Simulation summary

With r²SCAN, we obtain for triclinic W4Ru6NiPt intermetallic (P1) a mean distance from Pt to its 12 nearest neighbours of 2.746 Å.

With r²SCAN, we obtain for monoclinic Ir4Co8NiPt intermetallic (C2) a mean distance from Pt to its 12 nearest neighbours of 2.604 Å and a mean distance from Ni to its 12 nearest neighbours of 2.593 Å.

With PBEsol, we obtain for monoclinic Co6PdPtNi intermetallic (Cm) a mean distance from Pt to its 12 nearest neighbours of 2.565 Å and a mean distance from Pd to its 12 nearest neighbours of 2.569 Å.

With r²SCAN, we obtain for Sc2Pd2Pt2Zn3 (Cm) a mean distance from Pt to its 12 nearest neighbours of 2.812 Å and a mean distance from Pd to its 12 nearest neighbours of 2.813 Å.